Q: What does PBEsol+DMFT give for A15 Nb₃Sb (at 8 GPa)?
A: The long-time d-shell moment in the paramagnet (maximum over sites) is 0.058 Bohr magnetons, the largest instantaneous d-electron local moment is 1.732 Bohr magnetons and the quasiparticle mass renormalisation is 1.100.

Task: estimate the HSE06+D3 result for ScI3 (space group R-3) (+3% biaxial strain in the (0001) plane, other dimensions held).
Answer: calculated E_gap 3.33 eV